First-principles data

When Ga<sub>4</sub>Sb<sub>3</sub>As (P-43m) is calculated with SevenNet-l3i5 (machine-learned potential), the atomic volume is 28.0 A^3/atom.
When LuBiAl<sub>2</sub>O<sub>6</sub> (P4/mmm) (at 7.5 GPa) is calculated with PBE, the atomic volume is 10.1 A^3/atom.
We ran PET-OMat-S (machine-learned potential) on C15 ScAl<sub>2</sub> (Fd-3m) (+1.5% biaxial strain in the (001) plane) and found that its atomic volume is 18.6 A^3/atom.
We ran PBE+D3(BJ) on Zr<sub>2</sub>I<sub>3</sub>Br<sub>3</sub> (Pm) and found that its atomic volume is 33.8 A^3/atom.